Simulation summary

1. a-SiO2 (4.1 OH/nm²), reaction Ru(tmm)(CO)3 → Ru(tmm)(CO)2* + CO (Ru(tmm)(CO)3 = tricarbonyl(trimethylenemethane)ruthenium) at a full inhibitor layer of benzotriazole (bound by benzotriazole + OH* → C6H4N3* + H2O; 2.1 per nm²), less one molecule per cell,, supercell area of 1.45 nm²: HSE06-D3(BJ)//r2SCAN+rVV10 (remark: not checked against measurements; a lower path may exist; from a constrained structure, not a true saddle; one patch of a glass that a learned potential made; the reference layer relaxed to a lower form; the slab has a lower form) ETS relative to the separated reactants 1.45 eV, activation barrier from the adsorbed state 2.22 eV, ETS(inhibited) − ETS(uninhibited), each at its best site 0.50 eV
2. bare (0001) face of ruthenium, reaction Hf(OtBu)4 → C16H35HfO4* + H* (by C-H scission; Hf(OtBu)4 = tetrakis(tert-butoxo)hafnium) at a full inhibitor layer of butanethiol (bound by BuSH → C4H9S* + ½ H2; 5.7 per nm²), less one molecule per cell,, supercell area of 1.57 nm²: rev-vdW-DF2//r2SCAN+rVV10 (remark: not checked against measurements) ETS relative to the separated reactants 1.71 eV, activation barrier from the adsorbed state 2.43 eV, ETS(inhibited) − ETS(uninhibited), each at its best site 3.26 eV, reaction energy with the products still adsorbed, referenced to the separated reactants 1.37 eV
3. a-Al2O3 (7.2 OH/nm²), reaction GeH4 → GeH3* + H*, supercell area of 1.11 nm²: r2SCAN+rVV10 (remark: this method missed its lab check on barriers; one patch of a glass that a learned potential made; the slab has a lower form) ETS relative to the separated reactants 0.99 eV
4. bare (110) face of tungsten, reaction Hf(NMe2)4 → C8H23HfN4* + H* (by C-H scission; Hf(NMe2)4 = tetrakis(dimethylamido)hafnium) at a full inhibitor layer of chlorotrimethylsilane (bound by SiMe3Cl → SiC3H9* + Cl*; 2.0 per nm²), less one molecule per cell,, supercell area of 1.48 nm²: rev-vdW-DF2//r2SCAN+rVV10 (remark: not checked against measurements; an unconfirmed saddle; the inhibitors move aside, over an unknown barrier) ETS relative to the separated reactants -1.62 eV, activation barrier from the adsorbed state 0.39 eV, ETS(inhibited) − ETS(uninhibited), each at its best site 1.42 eV
5. non-crystalline Si3N4 with 4.3 surface NH2 and 4.3 surface NH per square nanometer, reaction [C5HF6O2]* + Mo(CO)6 → [C5HF6O2]Mo(CO)5* + CO at a full inhibitor layer of hexafluoroacetylacetone (enol) (bound by Hhfac + NH2* → C5HO2F6* + NH3; 1.7 per nm²), less one molecule per cell,, supercell area of 1.16 nm²: rev-vdW-DF2//r2SCAN+rVV10 (remark: not checked against measurements; its edge-sharing tetrahedra may be unusually reactive; one patch of a glass that a learned potential made; the slab has a lower form) ETS relative to the separated reactants 0.95 eV, activation barrier from the adsorbed state 1.51 eV, reaction energy with the products still adsorbed, referenced to the separated reactants 0.46 eV, reaction energy including product desorption, relative to the separated reactants 0.66 eV
6. a-HfO2 (6.7 OH/nm²), reaction Ru(tmm)(CO)3 → Ru(tmm)(CO)2* + CO (Ru(tmm)(CO)3 = tricarbonyl(trimethylenemethane)ruthenium) at a full inhibitor layer of aniline (bound by aniline + OH* → C6H6N* + H2O; 4.2 per nm²), supercell area of 1.19 nm²: r2SCAN+rVV10 (remark: not checked against measurements; a surface atom is drawn up, over an unknown barrier; from a constrained structure, not a true saddle; one patch of a glass that a learned potential made) ETS relative to the separated reactants 3.02 eV, activation barrier from the adsorbed state 3.51 eV, ETS(inhibited) − ETS(uninhibited), each at its best site 2.31 eV
7. bare (111) face of copper, reaction [C2H2O2]H* + RuO4 → [C2H2O2]ORuO2(OH)* at a full inhibitor layer of acetic acid (bound by AcOH → C2H3O2* + ½ H2; 6.7 per nm²), supercell area of 1.48 nm²: rev-vdW-DF2//r2SCAN+rVV10 (remark: not checked against measurements; from a constrained structure, not a true saddle) ETS relative to the separated reactants -0.36 eV
8. m-ZrO2(-111) hydroxylated with 4.5 bridging OH nm⁻², reaction O-H* + Zr(NMe2)4 → O-Zr(NMe2)3* + HNMe2 (Zr(NMe2)4 = tetrakis(dimethylamido)zirconium) at a full inhibitor layer of acetic acid (bound by AcOH + OH* → C2H3O2* + H2O; 4.5 per nm²), less one molecule per cell,, supercell area of 1.33 nm²: HSE06-D3(BJ)//r2SCAN+rVV10 (remark: not checked against measurements; an unconfirmed saddle) ETS relative to the separated reactants -1.10 eV, activation barrier from the adsorbed state 0.03 eV, ETS(inhibited) − ETS(uninhibited), each at its best site 1.70 eV